Simulation summary

crystal & space group & system & method & remark & result \\
\hline
D022 niobium trialuminide & - & - & DFT-PBEsol & - & ΔE$_f$ -0.43 eV/atom \\
W2S3Se & Cm & -2% biaxial strain in the (100) plane & DFT (r2SCAN) & doubtful: it includes the strain energy of another functional's geometry & strain energy E$_s$ 27.90 meV/atom \\
Cs$_2$PbCdCl$_6$ & P4/mmm, no. 123 & +0.5% biaxial strain parallel to (001) & DFT-PBEsol & - & out-of-plane strain ε$_⊥$ for the (001) orientation -0.204 % \\
Li$_4$Mg & C2/m, no. 12 & +1.5% biaxial strain parallel to (001) & DFT-PBEsol & - & largest Li–ligand distance in the first coordination shell 3.778 Å; out-of-plane strain ε$_⊥$ for the (001) orientation -0.648 % \\